compound  space group  system  method  remark  result
interstitial oxygen in amorphous indium zinc oxide (In:Zn = 1:1)  -  at a site where it rests at charge 0 as a peroxide ion, with O bonded to Zn at 2.04 Å, In at 2.21 Å, Zn at 2.27 Å, and O bonded to Zn at 2.07 Å, In at 2.17 Å, Zn at 2.28 Å  HSE06 (relaxed in HSE06)  a learned potential made the glass; not checked against measurements, and a related check on crystals missed; the RPA puts such levels lower in energy; one site in one model  transition level (2-/0) below E_c 0.50 eV
rhombohedral GaInO4Zn  R3m, No. 160  interstitial titanium  DD-RSH-CAM  a lower state may be missing; a less sure level; less sure for a partly filled d or f shell; the host's gap may be too wide; the guest may have taken a host atom's site; this method missed its lab check  transition level (3+/4+) below E_c 1.22 eV